| formula | symmetry | method | bulk elastic modulus [GPa] |
|---|---|---|---|
| monoclinic Nd2Ta3Si4 | P2_1/c, #14 | DFT-r2SCAN | 146 |
| orthorhombic Ta2S | Pbcm, #57 | DFT-r2SCAN | 159 |
| orthorhombic CaPtIn2 | Cmcm, #63 | DFT-r2SCAN | 75 |
| monoclinic CuMg(SO4)2 | P2_1/c, #14 | r2SCAN+U | 68 |